Simulation summary

BaAgBiSe3 in P21/m, (010) surface, 6.4 Å film by HSE06 -> ionization potential 5.00 eV
monoclinic wolframite NbScO$_{4}$(010), 5.7 Å film by LDA -> ionization potential 7.96 eV
BaAuBiSe3 in P21/m, (010) surface, 6.4 Å film by r2SCAN (remark: doubtful: the cells may differ in a second way, such as a distortion that only some of them made, so their differences needn't come from the stated change) -> ionization potential 4.45 eV
orthorhombic Ge$_{3}$O$_{4}$(010) in Pbam, 16.7 Å film by r2SCAN -> ionization potential 5.91 eV